DFT results

reactant complex of the gas-phase abstraction Sc(acac)3 + CH3 → Sc(CH3C(O)CHC(CH2)O)(acac)2 + CH4, doublet; acac: acetylacetonate by ωB97X-D3(BJ) -> r_C–H (bond cleaved in the reaction) 1.10 Å, carbon-hydrogen bond order from Mayer analysis for the bond that the reaction breaks 0.95, separation of the carbon and hydrogen atoms between which the reaction forms a bond 3.03 Å, Mayer bond order of the new C–H bond made by the reaction 0.00
Cu (Fm3̄m), suspended (110)-oriented film, 1.14 nm in thickness,, 9-atomic-layer slab, ordered H adsorption on the top side at a coverage of 5.5 × 10¹⁴ atoms/cm², conduction along [001] at 300 K by PBEsol on rescaled r²SCAN geometries (remark: not checked against measurements) -> width-normalized ballistic conductance 11.0 G₀/nm, specific ballistic conductance G_b/A 0.754 ×10¹⁵ S/m², ballistic conductance per unit area normalised by its bulk value 0.675, conductivity ratio σ/σ_bulk assuming equal, constant relaxation times 0.512, ballistic conductance ratio G/G_clean (same crystallographic direction) 0.778
fluorinated anatase TiO₂(101), with 5.2 terminal F and 5.2 bridging F per nm², C atom (bonded to 3 H and O) of intact adsorbed MeOH, surface concentration Γ = 0.86 nm⁻² by PBEsol ΔSCF on r²SCAN+rVV10 geometries (remark: not checked against measurements) -> BE(C 1s) − BE(1s of C bonded to 3 H and O in gaseous MeOH) 0.30 eV
SiH₃CH₃ adsorbed on the Ru/Si-terminated (110) facet of RuSi with CsCl-type structure at an Si precoverage of 14.4 per nm², surface cell area 0.97 nm² by r²SCAN+rVV10//rev-vdW-DF2 (remark: the same calculation in rev-vdW-DF2 missed its lab check on clean surfaces) -> binding energy to the surface (negative if bound) -0.30 eV
H on O's site in a stack of amorphous HfO2 and amorphous SiO2 between TiN(001) electrodes with 1.7 more O per nm², 2.1 Å from the electrode's outer plane at interface 2 (with the amorphous SiO2), at a site bonded to 1 Si + 1 Ti, 8.6×10¹³ per cm² by hybrid DFT (HSE06) (remark: one site in one model) -> number of electrons donated to the metal gate by the defect, Bader partitioning 0.53, q_B(H), the net Bader charge -0.72 e
Nb2N (P-31m), In on Nb's site, rich limits set by the pure elements or spontaneous vacancies, ignoring other compounds by PBEsol on r²SCAN geometries (remark: not checked against measurements) -> solution energy of In under Nb-rich conditions, relative to bulk In 2.99 eV, solution energy of In under N-rich conditions, relative to bulk In 1.38 eV
CuAu-type InGaAs₂, Ag_Ga, In and Ga in alternate (001) planes (the real alloy is mostly random), charge -2, atom: As with 1 Ga at 2.41 Å, 1 Ag at 2.55 Å and 2 In at 2.58 Å, 2.5 Å from the defect by r²SCAN ΔSCF (remark: such values missed their lab check; one k-point can split like atoms by about 0.3 eV) -> As 3d core-level binding energy shift from the defect-free crystal -0.89 eV, As 3d initial-state CLS vs. defect-free bulk -0.89 eV, final-state term of the As 3d CLS (referenced to the defect-free bulk) 0.00 eV
amorphous HfO₂ with a surface OH density of 6.7 nm⁻², Cl atom (bonded to Al, and to Hf of the surface) of intact adsorbed AlMeCl2, surface concentration Γ = 0.84 nm⁻² by r²SCAN ΔSCF on r²SCAN+rVV10 geometries (remark: its lab check passed, but had no case like this; one small patch, and a learned potential made the glass; partly dissociated, with a bond stretched by over 18%) -> E_B(Cl 2p3/2) (adsorbate-free surface E_vac = 0, calibrated to one experimental line) 202.50 eV
amorphous In-Ga-Zn-O (In:Ga:Zn = 2:3:1), O atom (bonded to 3 In and 1 Ga at 2.11 to 2.26 Å), quenched sample no. 6, free of defects by HSE06 on r²SCAN geometries (remark: such values missed their lab check; a learned potential made the glass) -> ¹⁷O quadrupolar coupling constant C_Q 3.03 MHz
amorphous In-Ga-Zn oxide (In:Ga:Zn = 1:3:2), In atom (bonded to 6 O at 2.13 to 2.25 Å), defect-free, quenched sample 6 by DFT (r2SCAN) (remark: such values missed their lab check, which had only other elements; a learned potential made the glass) -> indium-115 quadrupolar coupling C_Q 151 MHz, η (EFG) 0.48
vacancy-compensated Y-doped Pca2₁ HfO₂, Y on 12.5% of cation sites and vacancies on 3.12% of O sites, coherent with the (001) plane of the polar phase at -2% biaxial strain, in its own most stable orientation, one SQS supercell (Hf₂₈Y₄O₆₂) by DFT-LDA (remark: not checked against measurements) -> shortest edge length of the pseudo-cubic unit cell 4.916 Å, length of the middle pseudocubic axis 5.084 Å, longest pseudocubic lattice constant 5.229 Å
the reaction AlH(CH3)2* → AlH(CH3)* + CH3* on Al/Ni-terminated NiAl(110) precovered with 2.4 acac per nm², 1.64 nm² cell, acac: acetylacetonate by r²SCAN+rVV10//rev-vdW-DF2 (remark: the same calculation in rev-vdW-DF2 missed its lab check on clean surfaces' barriers; an adsorbed state may be short-lived) -> activation energy (E_a) relative to the adsorbed reactant state 0.31 eV
IrO₂ (P4₂/mnm), Y diffusion via vacancies, replacing iridium, with an iridium-site vacancy as its partner by RPBE on r²SCAN geometries (remark: not checked against measurements; a structure wasn't relaxed in its final electronic state) -> binding energy of the solute–vacancy pair (positive values mean binding) 0.04 eV
HF-mediated Si–O bond scission in the SiO₂ model cluster Si(OH)F₂-OSiH₃ in water, associative path, 1 extra explicit water, 1 M etchant by PBE0-D3(BJ)/SMD//B3LYP-D4 (remark: this method missed its lab check) -> G_rel of the reactant complex (RC) at 25 °C, with the infinitely separated reactants set to zero 19.9 kJ mol⁻¹, ΔG_TS1 referenced to the separate reactants (Si–F bond making and H transfer, T = 25 °C) 44.1 kJ mol⁻¹, relative Gibbs energy of intermediate 1 (adduct, 25 °C, separated reactants = 0) 43.2 kJ mol⁻¹, ΔG of TS2 vs. separated reactants (H transfer, 25 °C) 48.8 kJ mol⁻¹, Gibbs free energy change from the separated reactants to the second intermediate, an adduct, at 25 °C 15.5 kJ mol⁻¹, free energy of the third transition state (2 hydrogen transfers) relative to the isolated reactants at 25 °C 52.5 kJ mol⁻¹
β-SiC, P_Si–Hᵢ complex, 3C polytype, charge 0, C3v symmetry, local vibrational mode: the 4th highest of 4 found about its light atoms, mostly of atoms other than the defect's H and P, in a phonon gap by DFT (r2SCAN) (remark: the defect has a further local mode, which wasn't calculated) -> fraction of the mode's kinetic energy on a C atom 1.90 Å from the defect's P atom 0.55, fraction of the mode's kinetic energy on a C atom 1.84 Å from the defect's P atom (larger fraction of 2 such atoms) 0.03, fraction of the mode's kinetic energy on a C atom 1.84 Å from the defect's P atom (smaller fraction of 2 such atoms) 0.02
monoclinic ZrO2 (P21/c), Y on Zr's site next to interstitial H, charge 0 by DFT (r2SCAN) -> 2-atom average of the O net atomic charge (Bader) at 3.1 Å from the defect center -1.37 e, Bader charge on a single Zr atom at 3.1 Å from the defect centre 2.65 e, Bader charge on a single O atom at 3.2 Å from the defect centre -1.32 e, Bader charge on a single O atom at 3.3 Å from the defect centre -1.37 e, Bader charge on a single O atom at 3.5 Å from the defect centre -1.36 e, Bader charge on a single O atom at 3.6 Å from the defect centre -1.31 e
HfSiO4 (I41/amd), Ta on Si's site, in the growth that favours it most, with chemical potentials relative to the elements of -0.46 eV for Ta and -1.02 eV for Si by r²SCAN with HSE06 band edges (remark: an unsure finite-size correction; not converged with the cell's size; not checked against measurements) -> formation energy at the VBM for charge state -5 35.19 eV
amorphous In-Ga-Zn-O (In:Ga:Zn = 3:1:1), O atom (bonded to 2 In and 1 Zn; 3.02 Å from the defect) at an O vacancy with one H 3.9 Å away (charge -1; as H on metal; the missing O was bonded to 2 In and 1 Zn; the metals nearest to the vacant site are Ga at 1.1 Å, Zn at 1.8 Å, Zn at 2.0 Å, In at 3.3 Å and Zn at 3.4 Å) by DFT (r2SCAN) (remark: not checked against measurements; a learned potential made the glass; it may ionize in a larger cell; metals trap two of the electrons, and in HSE06 such forms are almost never as stable as charge +1; without the cell's charged background, about 0.2 eV higher per unit of positive charge; with the core hole its sign may differ) -> initial-state chemical shift of the O 1s binding energy from its mean in the defect-free film -0.61 eV, O 1s binding energy shift without final-state effects, relative to the same atom in the absence of the defect -0.07 eV
aqueous conversion of [Ce(C2H4NO2)(H2O)6]²⁺ (dodecahedral, doublet, ligand bound by 1 O on N and 1 carbonyl O, protonated at amide N) to [Ce(C2H4NO2)(H2O)7]²⁺ (capped square antiprismatic, doublet, ligand bound by 1 O on N and 1 carbonyl O, protonated at amide N), balanced by liquid water; ligand, in any protonation state: acetohydroxamate by LC-ωPBE-D3(BJ)/SMD//B3LYP-D4 with no outer waters (remark: not checked against measurements) -> change in standard Gibbs free energy at 25 °C 2.6 kJ mol⁻¹
H diffusion along the Σ5 (210)[001] symmetric tilt grain boundary in bcc Mo by RPBE (remark: the same calculation in r2SCAN missed its lab check) -> segregation energy relative to the most stable site in bulk Mo (negative = favourable) -0.83 eV
the reaction SiBr2N(CH3)2* → SiBrN(CH3)2* + Br* on Si-terminated HfSi(210) (axes b < c < a) by r²SCAN+rVV10//rev-vdW-DF2 (remark: the same calculation in rev-vdW-DF2 missed its lab check; a bond is so stretched that an adsorbate may be little more than its pieces; no saddle was found on the path) -> proposed-path barrier height above the adsorbed initial state 0.00 eV
interstitial O atom in the vicinity of the a-HfO₂/a-InGaZnO₄ interface, 0.8 Å into the amorphous InGaZnO4 from interface 2, bonded to 1 Hf + 1 In + 1 O at charge +1, bonded to 1 Ga + 2 Hf at charge -2 by hybrid DFT (HSE06) (remark: one site in one model; this method missed its lab check; includes rebonding) -> vertical trap level E_T − E_V(a-InGaZnO₄) for charge +1 → 0 3.29 eV, relaxation energy after the vertical transition from charge +1 to 0 1.67 eV, ΔQ = (Σ m_i ΔR_i²)^½ between charge states +1 and 0 6.3 amu^½ Å
orthorhombic PbZrO₃, Mo_Zr by hybrid DFT (HSE06) (remark: less sure for a partly filled d or f shell; a charge may not be stable; the host's gap is unsure) -> transition level ε(0/+1) measured from the VBM 2.44 eV, transition level ε(0/+1) measured down from the CBM 1.49 eV, transition level ε(-1/0) measured from the VBM 2.62 eV, transition level ε(-1/0) measured down from the CBM 1.31 eV, transition level ε(-3/-1) measured from the VBM 3.72 eV, transition level ε(-3/-1) measured down from the CBM 0.21 eV
initial intermediate of water attack, assisted by NH₃, on the Ge-Si bond in GeH(SiH₃)(OH)-SiH₃, a cluster model for SiGe, in aqueous solution, 3 further explicit waters, etchant at 1 mol/L, associative path; at this point: adduct by B3LYP-D4/C-PCM -> r(Ge–Si_leaving) 2.390 Å
non-crystalline In-Zn oxide of metal composition In:Zn = 1:2, O atom (neighbours Zn at 2.02 Å (which has 4 O), In at 2.12 Å (5 O), Zn at 2.16 Å (5 O), In at 2.19 Å (4 O); 2.85 Å from the defect) at an O vacancy (charge 0; the missing O was bonded to 2 In and 1 Zn; nearest metals Zn at 1.6 Å, In at 1.7 Å, In at 1.8 Å, In at 3.3 Å and Zn at 3.6 Å) by DFT (r2SCAN) (remark: not checked against measurements; a learned potential made the glass; with the core hole its sign may differ) -> initial-state chemical shift of the O 1s binding energy from its mean in the defect-free film 0.46 eV, O 1s binding energy shift without final-state effects, relative to the same atom in the absence of the defect 0.28 eV
zinc-blende GaSb, Bi_Sb, growth conditions chosen to minimise the dopant's formation energy, chemical potentials of 0 eV (Bi) and -0.42 eV (Sb) referenced to the elements by r²SCAN+rVV10 with HSE06 band edges (remark: an unsure finite-size correction; not checked against measurements) -> formation energy at the VBM for charge state 0 0.06 eV, energy of defect formation with the Fermi level at the gap centre 0.06 eV
Si₀.₅Ge₀.₅(100), with OH on each dimer's Si and H on its Ge, on alternate sides of the row, reaction O-H* + ZnEt2 → O-ZnEt* + C2H6 (first ligand exchange), 1.22 nm² surface cell by transition-state theory on HSE06-D3(BJ)//r²SCAN+rVV10 (remark: r2SCAN+rVV10 missed its lab check on barriers; one random arrangement of the alloy) -> log10 k (s⁻¹) for barrier crossing from the adsorbed state, 300 °C 6.2, log10 k (s⁻¹) for barrier crossing from the adsorbed state, 400 °C 7.2
the aqueous oxidation of the Ge-Si bond of GeH2(SiH3)-SiH3 (a cluster model of SiGe) by H2O2, 2 further explicit waters, etchant at 1 mol/L, multistep oxidation by r²SCAN-D4/SMD//B3LYP-D4 (remark: this method missed its lab check; ωB97M-V's barriers for Ge and SiGe are far above those from measured etch rates) -> effective activation Gibbs energy at 25 °C (maximum rise above the lowest preceding minimum, reactants included) 105.0 kJ mol⁻¹, log10 of the Eyring rate constant per bond (s⁻¹) at 25 °C and 1 M etchant -5.6
gas-phase WH(O)F₃ + AlH₃ ligand-exchange product complex before dissociation into WH₂(O)F₂ and AlH₂F, singlet state by ωB97X-V -> net Hirshfeld charge on the first reactant moiety -0.35 e
Al interface diffusion at the Rh(111) ∥ β-Si₃N₄(0001) CSL interface, 25:3 lattice match, 30° rotation, strains of 2% and 2% in Si₃N₄ by DFT (PBEsol) (remark: the same calculation in r2SCAN missed its lab check; an idealized interface) -> substitutional Al energy relative to the most stable Al site there 0.00 eV, energy of the Al_Rh–V_Rh pair relative to the most stable Al state there 0.74 eV, energy penalty for Al as an interstitial or interstitialcy relative to its most stable state there 1.07 eV
single Re atom adsorbed on Pt(111) by transition-state theory on r²SCAN+rVV10 (remark: this method missed its lab check on barriers) -> adatom hop rate per path along the easy diffusion direction at 25 °C 630000 s⁻¹, adatom hop rate per path along the easy diffusion direction at 100 °C 1.6e+07 s⁻¹, adatom hop rate per path along the easy diffusion direction at 250 °C 6e+08 s⁻¹, adatom hop rate per path along the easy diffusion direction at 400 °C 4.6e+09 s⁻¹
2H-MoS2 (P63/mmc) with Se on 1% of the S sites (3.7×10²⁰ cm⁻³), bulk layered crystal, periodic array of neutral dopants, at the undoped r2SCAN+rVV10 lattice, no spin-orbit coupling by LAK on r²SCAN+rVV10 geometries (remark: not checked against measurements) -> number of delocalized host-band carriers per dopant atom 0.00